Computed values

Formula & Case & Method & Remark & Result \\
\hline
reaction Co(EtCp)2* + O* → Co(EtCp)* + cyclo[C(CH2CH3)(O)CHCHCHCH]* on Co(0001) & - & rev-vdW-DF2 & this method puts whole depositions too far uphill & ΔE_rxn (species adsorbed separately) -0.27 eV \\
Ge vacancy near the SiO2/strained Si0.5Ge0.5(001) interface (in-plane lattice parameter of Si) & interface 1, 6.4 Å on the Si0.5Ge0.5 side, 2 Ge + 2 Si coordination at the site, E_F = E_V of Si0.5Ge0.5, vs. Ge & HSE06 hybrid DFT & one site in one model; not checked against measurements & formation energy of the -3 charge state 5.10 eV \\
the reaction Zr(N(CH3)2)3Cp(g) + 2 SiHCl3(g) + 3 H2(g) → ZrSi2(s) + 3 CH3NCH2(g) + 5/2 C2H4(g) + 6 HCl(g) & - & r2SCAN+rVV10//rev-vdW-DF2 & this method missed its lab check, putting depositions too far uphill & electronic energy change of the reaction, ΔE 9.24 eV; Gibbs free energy of reaction at 200 °C and 1 bar partial pressure of each gas 4.91 eV; Gibbs free energy of reaction at 300 °C and 1 bar partial pressure of each gas 4.06 eV; Gibbs free energy of reaction at 400 °C and 1 bar partial pressure of each gas 3.21 eV \\
Co on Cu(111)-supported pseudomorphic bilayer Ni (one adatom) & - & DFT (PBEsol) & not checked against measurements; the added element's arrangement is assumed & E_d (hopping, easiest direction) 0.134 eV \\
diamond (carbon) & B interstitial defect, μ_tot(q = -1) = 0 μB, μ_tot(q = -2) = 1 μB, q = -1 in a metastable atomic configuration & HISS & the same atoms are lower as another defect; a lower electronic state was found; such barriers missed their lab check, and real ones can be far lower & classical barrier to electron trapping by the defect in charge state -1, from configuration-coordinate curves 0.08 eV; Marcus activation energy for electron capture by the defect in charge state -1 0.14 eV \\
hydroxylated (001) face of monoclinic-phase HfO2 bearing 7.6 bridging OH groups per square nanometer & surface O atom (bonded to 2 Hf, and to Hf of the adsorbate; 0.3 Å below the adsorbate-free surface's top heavy atom) beside intact adsorbed HfCl4, coverage 0.95 × 10¹⁴ cm⁻² & HSE06 ΔSCF on r2SCAN+rVV10 geometries & its lab check passed, but had no case like this; partly dissociated, with a bond stretched by over 18% & binding energy E_b of the oxygen 1s level with respect to the vacuum level of the surface without adsorbates (calibrated to one measured line) 535.32 eV; XPS chemical shift of O 1s from the substrate component 0.00 eV \\
the reaction OH* → H* + O* on Si-terminated IrSi(011) (axes b < a < c) precovered with 15.3 Si per nm² & 1.57 nm² cell & harmonic transition-state theory on optB88-vdW//rev-vdW-DF2 & the same calculation in rev-vdW-DF2 missed its lab check on clean surfaces' barriers; the surface itself rearranges; the barrier may be too high, as the path starts above the reactants' lowest state; the layer is metastable & log10 of the reverse reaction rate per site in s⁻¹ at unit coverages and 300 °C -2.3 \\
bare Ni(111) & ordered monolayer of the amine C4H11N (R-NH2 → RNH2*, R = butyl), 3.85 molecules per nm², 1 per cell & optB88-vdW on rev-vdW-DF2 geometries & not checked against measurements; uncertain by about 0.2 μB & adsorbate-induced shift in the spin moment of the FM slab -0.2 μB per molecule \\
Al(N(CH3)2)3 adsorbed on Al/Ni-terminated NiAl(110) precovered with 4.3 N(CH3)2 per nm² & 1.64 nm² cell & RPBE//rev-vdW-DF2 & the same calculation in rev-vdW-DF2 missed its lab check on clean surfaces; the search may have missed a lower arrangement of the layer & E_ad (negative = bound) 0.40 eV \\
interstitial H near the interfaces of the Si(001)/SiO2/Hf0.5Zr0.5O2 stack & at 1.7 Å from interface 2 into a-SiO2 (first a-SiO2/Hf0.5Zr0.5O2 interface), q = +1: bonded to 1 O, q = -1: bonded to 2 Hf & TASK & one site in one model; its depth differs with its charge; the same calculation in HSE06 missed its lab check & effective correlation energy U_eff at charge state 0 -5.11 eV \\
zinc-blende SiGe & P at the Ge position complexed with Sb at the Si position, an ordered alloy, charge +1, spin 1/2, about C3v symmetry, nucleus: Si with 4 Ge at 2.39 to 2.40 Å, 9.64 Å from the atom with the most spin, mean of 3 alike & HSE06 hybrid DFT & rough, as it's sensitive to the k-mesh; the isotropic part lacks core polarization & weakest principal silicon-29 hyperfine coupling -14.9 MHz; ²⁹Si principal hyperfine coupling constant (intermediate in magnitude) -15.2 MHz; largest-magnitude principal value of the ²⁹Si hyperfine tensor -15.7 MHz \\
gas-phase reaction HfCpCl3 → HfCl3 + Cp & - & a collision-limit estimate on PBE0-D3(BJ) & not checked against measurements & upper bound on log10(k∞/s⁻¹) at 200 °C -27.3; upper bound on log10(k∞/s⁻¹) at 300 °C -19.1; upper bound on log10(k∞/s⁻¹) at 400 °C -13.5 \\
H2O adsorbed on Mo(110) precovered with 1.1 PhMe per nm² & 1.75 nm² surface supercell & rev-vdW-DF2 & this method missed its lab check on clean surfaces & E_ad (negative = bound) -0.63 eV \\
reaction Rh(EtCp)(chd)* → Rh(cyclo[CH2CHCHCHCHCH])(EtCp)* + H* on Rh(211) precovered with 7.9 O per nm² & 1.78 nm² cell, chd: 1,3-cyclohexadiene & rev-vdW-DF2 & this method missed its lab check on clean surfaces' barriers; the layer rearranges into a higher form than its reference, and a lower one may exist & E_a,app (from the gas-phase reactant) -0.21 eV; ΔE_a,app (covered − clean), with gas-phase reference states 2.87 eV \\
amorphous In-Ga oxide (In:Ga = 1:2) & O atom (neighbours Ga at 1.79 Å (which has 4 O), Ga at 1.87 Å (4 O), Ga at 2.08 Å (5 O)), defect-free, quenched sample 4, 1 eV broadening, energy scale calibrated to ZnO's measured peak & r2SCAN with a full core hole & not checked against measurements; a learned potential made the glass & O K-edge absorption intensity at the top of peak 1 of 4 (as a cross section) 0.96 Mb; O K-edge absorption cross section at the 2nd of 4 peaks 0.94 Mb; O K-edge XANES intensity at the top of peak 3 of 4 (as a cross section) 0.46 Mb; O K-edge XAS peak cross-section (peak 4 of 4) 0.40 Mb \\
CH2CHCH2 adsorbed on Si-terminated PtSi(011) (axes b < a < c) precovered with 12.7 Pt per nm² & 1.58 nm² cell & optB88-vdW//rev-vdW-DF2 & the same calculation in rev-vdW-DF2 missed its lab check on clean surfaces; the surface itself rearranges; the layer rearranges into a lower form than its reference; the layer has a lower arrangement that the search missed; the layer is metastable & formation energy relative to CH4(g) and H2(g) 1.95 eV \\